CrIn₂Se₄ in Imma, no. 74, neutral indium antisite on the chromium site (In_Cr), 28 atoms/cell / HSE06 hybrid DFT / density of states within about 0.4 eV of the Fermi level 0.178 states/eV per atom / spin polarisation near the Fermi level 14.79 % / net spin moment of the cell 11.85 μB / largest spin moment on one atom 3.692 μB
TiV₄Cr in C2/m, no. 12, (010) facet, d_slab = 8.3 Å / DFT (PBEsol) / surface energy 2.50 J/m2
Ga₄BAs₃Sb₂ in R3m, no. 160, (112̄0) facet, d_slab = 6.0 Å / HISS / calculated smallest direct gap 0.784 eV
RuIr₅ in Cmmm, no. 65, (100) facet, d_slab = 7.6 Å / DFT (PBEsol) / work function 5.58 eV
Ni₃Cu₂Ga in P3̄m1, no. 164, (101̄0) facet, d_slab = 10.3 Å / HSE12s / work function 4.56 eV
L12 MnPd₃ / HSE06 hybrid DFT / density of states within about 0.2 eV of the Fermi level 0.503 states/eV per atom / spin polarisation near the Fermi level -58.55 % / largest spin moment on one atom 4.395 μB [experiment: MnPd3 (phase not stated): ordered moment = 4 μB (for Mn, neutron diffraction)]
zinc metagermanate ilmenite / HSEsol / calculated band gap 4.19 eV
rhombohedral europium oxyfluoride / r2SCAN meta-GGA / volume 14.0 Å³/atom
Li₂TiN₂ in P3̄m1, no. 164, (112̄0) facet, d_slab = 7.6 Å / GAM / calculated smallest direct gap 0.866 eV
In₂GaAl₃Sb₆ in P4̄m2, no. 115, neutral antimony monovacancy (V_Sb) (site 1 of 3), supercell size: 24 atoms, reference: pure elements / r2SCAN+D3(BJ)-ATM (remark: doubtful: it includes the strain energy of another functional's geometry) / formation energy 3.08 eV
Ta5Rh in P4/mmm, (110) surface, 9.2 Å film / PET-OMAD-S (machine-learned potential) / surface energy 2.55 J/m2
CuZn₂Al in Pmmn, no. 59 / HISS / calculated band gap 0.00 eV
V₄C₃Si in P6₃/mmc, no. 194 / GFN1-xTB (tight binding) / elastic constant C44 68.88 GPa / Poisson's ratio (Hill average) 0.312
Hf2WTiO8 in Immm, (010) surface, 10.0 Å film / r2SCAN meta-GGA / density of states within about 0.2 eV of the Fermi level 0.138 states/eV per atom
TiRhAs in P6̄2m, no. 189, (101̄0) facet, d_slab = 11.1 Å / r2SCAN+SOC / work function 3.90 eV
CoPt4Ni3Si4 in Pm, neutral Pt vacancy (12-fold site), 24-atom cell / r2SCAN meta-GGA / density of states within about 0.4 eV of the Fermi level 0.301 states/eV per atom